DFT results

diamond cubic Si (Fd-3m), B-Ga pair (B_Si–Ga_Si), charge -1, spin 1/2, about C3v symmetry, nucleus: Si with 3 Si at 2.34 to 2.37 Å and 1 Ga at 2.43 Å, 3.96 Å from the atom with the most spin, mean of 3 alike by PBEsol on HSE06 geometries (remark: probably depends on the cell's size) => net spin on the atom (in its Voronoi cell) 0.015 electrons
WC (P-6m2), WC-type structure, in tension along [2-1-10], other stresses relaxed by DFT (r2SCAN) => strain energy (at 30% tensile strain) 914.1 meV/atom
a-InGaZnO4 (low density, 4.75 g/cc), Zn atom (bonded to 4 O at 1.91 to 2.06 Å), defect-free, quenched sample 5 by LAK on r²SCAN geometries (remark: such values missed their lab check; a learned potential made the glass) => quadrupole coupling C_Q of ⁶⁷Zn -19.1 MHz
CH3C(C)(CH3)NH2/Ru(0001) by rev-vdW-DF2 => shortest bond from adsorbate C to surface Ru 1.99 Å, shortest bond from adsorbate N to surface Ru 2.20 Å, longest C-C bond length within the adsorbate 1.53 Å, C-N bond length within the adsorbate 1.51 Å
OH-terminated amorphous SiO2 (4.1 OH nm⁻²), MoCl5 adsorbed on a full inhibitor layer of butyltrihydroxysilane (bound by Si(nBu)(OH)3 + H* → SiC4H11O2* + H2O; 2.8 per nm²), less one molecule per cell,, 1.45 nm² cell by transition-state theory on r²SCAN+rVV10 (remark: not checked against measurements; one patch of a glass that a learned potential made; the slab has a lower form; with estimated vibrations) => Arrhenius activation energy of molecular desorption (400 °C) 1.37 eV, log10 of the prefactor of molecular desorption in s⁻¹ (400 °C) 18.7, log10 of the rate constant of molecular desorption in s⁻¹ (250 °C) 5.5, log10 of the rate constant of molecular desorption in s⁻¹ (400 °C) 8.4, log10 of the rate constant of molecular desorption in s⁻¹ (550 °C) 10.3
the gas-phase dissociation PbF4 → PbF3 + F by CCSD(T)//ωB97X-D3(BJ) (remark: not checked against measurements) => bond dissociation energy at 0 K 3.20 eV
TiBr4 on Al-terminated Al3Ti(110) by rev-vdW-DF2 (remark: this method missed its lab check; the program warned about an electronic state) => adsorption energy (negative if bound) -2.30 eV, formation energy (against Ti(s), HBr(g) and H2(g)) -7.19 eV
surface reaction AlH(CH3)2_ads → AlH(CH3)_ads + CH3_ads at the Al/Sc-terminated (111) surface of Al3Sc by harmonic transition-state theory on RPBE//rev-vdW-DF2 => log10 of the forward rate constant in s⁻¹ (200 °C) 7.8, log10 of the forward rate constant in s⁻¹ (300 °C) 8.7, log10 of the forward rate constant in s⁻¹ (400 °C) 9.3, log10 of the backward rate constant in s⁻¹ (300 °C, per site at unit coverages) 7.8, log10 of the reaction probability per collision from the gas (300 °C) -1.4
B1-phase AlN with Y occupying 8.33% of cation sites, stress-free, one quasi-random Al44Y4N48 cell by DFT (r2SCAN) (remark: not checked against measurements) => lattice constant a 4.137 Å
homoepitaxial Ir adatom on fcc Ir(331), ideal cut by RPBE (remark: the same calculation in r2SCAN missed its lab check) => migration barrier (along [-110]) 1.02 eV, activation energy of diffusion, formation plus migration (along [-110]) 1.75 eV, migration barrier (across [-110]) 1.40 eV, activation energy of diffusion, formation plus migration (across [-110]) 2.14 eV
aqueous conversion of [Sc(C2H5NO2)(OH)(H2O)4]²⁺ (pentagonal bipyramidal, singlet, ligand bound by 2 carboxyl O, protonated at amine N) to [Sc(C2H4NO2)(H2O)5]²⁺ (capped trigonal prismatic, singlet, ligand bound by 1 amine N and 1 carboxyl O), balanced by liquid water; ligand, in any protonation state: glycinate by r²SCAN-D4/SMD//B3LYP-D4 with no outer waters (remark: not checked against measurements) => standard Gibbs energy change at 25 °C 14.2 kJ/mol
reaction TaCp(CO)4* → Ta(CO)4* + (Cp)* on Si-terminated TaSi2(10-12) by optB88-vdW//rev-vdW-DF2 (remark: the same calculation in rev-vdW-DF2 missed its lab check; the surface itself rearranges; DFT didn't follow the whole path) => activation barrier from the adsorbed reactant 1.04 eV, energy of the transition state relative to the gas-phase reactant -0.16 eV
elementary step CF3CCHC(CF3)O* + * → CF3CCHC(CF2)O* + F* on θ-CuAl2(001) with Al termination by harmonic transition-state theory on r²SCAN+rVV10//rev-vdW-DF2 (remark: the same calculation in rev-vdW-DF2 missed its lab check on barriers) => log10 of the backward rate constant in s⁻¹ (300 °C, per site at unit coverages) -7.9
2H-MoSe2, substitutional Re impurity at the Mo site by r²SCAN+rVV10 with HSE06 band edges (remark: such peaks were too low in GaN) => emission peak if radiative (hole capture at charge 0) 0.87 eV
dissociation of adsorbed OSiO into SiO* and O* on Si-terminated C54 TiSi2(111) by harmonic transition-state theory on RPBE//rev-vdW-DF2 (remark: the surface itself rearranges; a lower minimum than the products' lies just after the saddle) => log10 of the backward rate constant in s⁻¹ (300 °C, per site at unit coverages) 9.0
reaction of water with SiH2(SiH3)-F (a cluster model for silicon previously etched with a halogen) that breaks the Si-F bond in aqueous solution, 3 further explicit waters, in pure water, associative path by ωB97M-V/SMD//B3LYP-D4 (remark: this method missed its lab check) => Gibbs energy barrier at 25 °C (largest rise from the reactants or any minimum reached first) 66.5 kJ/mol, log10 of the Eyring rate per bond in s⁻¹ (25 °C, in pure water) 1.1